Calculated properties

Ru(0001), with a quarter layer of O in hcp hollows (2×2), C atom (bonded to 3 C, and to 2 Ru of the surface) of intact adsorbed benzaldehyde, coverage 0.99 per nm² by r2SCAN on r2SCAN+rVV10 geometries (remark: a bond of the surface opens) → ground-state q_Bader(C) -0.16 e, Bader charge of C with the core hole (hole charge included) -1.17 e, gain in QTAIM electron population of the adsorbate due to the core hole (exaggerates the charge transfer) 0.88